With r2SCAN, we obtain for SrScPt2In (space group I-4m2) a number of 3d electrons per scandium atom in filled states of 1.8, an EF-referenced center of mass of the occupied Sc 3d partial DOS of -2.48 eV, a number of 5d electrons per platinum atom in filled states of 9.1, an EF-referenced center of mass of the occupied Pt 5d partial DOS of -3.43 eV, a number of 5s electrons per indium atom in filled states of 1.3 and an EF-referenced center of mass of the occupied In 5s partial DOS of -6.06 eV. With r2SCAN, we obtain for MgRhAuIn (space group P4mm) a number of 4d electrons per rhodium atom in filled states of 8.7, an EF-referenced center of mass of the occupied Rh 4d partial DOS of -2.27 eV, a number of 5d electrons per gold atom in filled states of 9.7, an EF-referenced center of mass of the occupied Au 5d partial DOS of -5.10 eV, a number of 5s electrons per indium atom in filled states of 1.1 and an EF-referenced center of mass of the occupied In 5s partial DOS of -6.61 eV. With r2SCAN, we obtain for polarite (PdBi) a number of 4d electrons per palladium atom in filled states of 9.4, an EF-referenced center of mass of the occupied Pd 4d partial DOS of -3.01 eV, a number of 6s electrons per bismuth atom in filled states of 1.9, an EF-referenced center of mass of the occupied Bi 6s partial DOS of -10.94 eV, a number of 6p electrons per bismuth atom in filled states of 3.0 and an EF-referenced center of mass of the occupied Bi 6p partial DOS of -3.46 eV. With r²SCAN+rVV10, we obtain for Ca5GeSb2 (space group Pnma) a number of 4s electrons per germanium atom in filled states of 1.7, a centroid of the occupied Ge 4s PDOS (E_VBM = 0) of -7.31 eV, a number of 4p electrons per germanium atom in filled states of 4.5, a centroid of the occupied Ge 4p PDOS (E_VBM = 0) of -0.84 eV, a number of 5s electrons per antimony atom in filled states of 1.8 and a centroid of the occupied Sb 5s PDOS (E_VBM = 0) of -8.62 eV.